Ca3PtGa3Sn2 (P-62m) | r²SCAN (remark: metallic, and in good metals electrons carry most of the heat) | bulk over shear modulus: 1.58 | longitudinal sound speed: 4.22 km/s | transverse sound speed: 2.47 km/s | mean sound speed: 2.74 km/s | Debye temperature: 289 K | minimum lattice thermal conductivity: 0.64 W/(m K)
Cu2MgGaS4 (I-42m) | r²SCAN | states at the Fermi level: 0.62 per eV per atom
InNi<sub>2</sub>CoB (P4/mmm) | r²SCAN | mean Bader charge (Co): 0.03 e | mean Bader charge (Ni): -0.09 e | mean Bader charge (In): 0.59 e | mean Bader charge (B): -0.44 e
TaCl<sub>4</sub> (tantalum(IV) chloride) (C2/m) | r²SCAN+rVV10 | gap slope with pressure: -46.2 meV/GPa | computed gap slope with log volume: 0.77 eV | computed least direct gap slope with log volume: 0.51 eV | hydrostatic bulk modulus: 16.7 GPa
NbRhO<sub>4</sub> (Cmmm) | r²SCAN | shear modulus: 74.2 GPa | Young's modulus: 202 GPa | Poisson ratio: 0.36 | density: 6.45 g/cm³ | hydrostatic bulk modulus: 244 GPa | universal anisotropy index: 12
Au<sub>4</sub>PtMg (C2/c) | r²SCAN | colour CIELAB (L*): 79 | colour CIELAB (a*): 2 | colour CIELAB (b*): 6 | colour CIELAB (C*): 7
Sc<sub>2</sub>La (C2/m) | r²SCAN | resistivity times mean free path along worst axis: 31.6 ×10⁻¹⁶ Ω m²
Sn<sub>4</sub>Zn<sub>2</sub>Li<sub>3</sub> (P6<sub>3</sub>/mmc) | r²SCAN | electrons per atom (filled shells, Zn 3d): 10 | band centre from the Fermi level (filled shells, Zn 3d): -7.43 eV | electrons per atom (filled shells, Sn 5s): 1.5 | band centre from the Fermi level (filled shells, Sn 5s): -7.27 eV | electrons per atom (filled shells, Sn 5p): 3.3 | band centre from the Fermi level (filled shells, Sn 5p): -2.41 eV
NpI<sub>2</sub>Br<sub>2</sub> (P2/m) | r²SCAN+rVV10 | distance to the next valence band of its spin: 0.02 eV
ScIrZn2 (I4/mmm) | r²SCAN | resistivity times mean free path along worst axis: 17.8 ×10⁻¹⁶ Ω m²
V<sub>4</sub>Cs<sub>2</sub>O<sub>9</sub> (I-42d) | r²SCAN+U shifted to the HSE06 gap | refractive index at long wavelengths: 1.87 | electronic permittivity: 3.50 | refractive index at 589 nm: 1.91 | birefringence at long wavelengths: 0.139 | birefringence at 589 nm: 0.142 | Abbe number: 29
Tb₇RuI₁₂ (R3̄) | r²SCAN+rVV10 | mean Bader basin volume (Tb): 19.0 Å³ | mean Bader basin volume (Ru): 35.7 Å³ | mean Bader basin volume (I): 47.3 Å³
ZrCu<sub>2</sub>S<sub>3</sub> (P2<sub>1</sub>/m) | r²SCAN+rVV10 | electron mass within layers: 0.76 m_e | electron density of states mass: 1.7 m_e | effective density of conduction states at 300 K: 5.4e+19 per cm³ | distance to the next conduction band: 0.15 eV | hole mass: 1.2 m_e | hole mass within layers: 0.82 m_e
In<sub>6</sub>PtCa (P4/mmm) | r²SCAN | reflectance (450 nm): 67 % | reflectance (550 nm): 65 % | reflectance (633 nm): 62 % | reflectance (650 nm): 61 %
Li<sub>6</sub>NClF<sub>2</sub> (C2/m) | r²SCAN shifted to the HSE06 gap | onset of direct absorption at 1 per μm: 3.12 eV | computed onset above band gap: 0.07 eV | onset of direct absorption at 10 per μm: 4.00 eV | direct absorption at 589 nm: 0.00 per μm | efficiency of an ideal solar cell 0.5 μm thick by direct absorption: 3.3 %
Sn<sub>2</sub>Ni<sub>3</sub>Mn<sub>3</sub> (R3m) | r²SCAN | volume: 14 Å³ per atom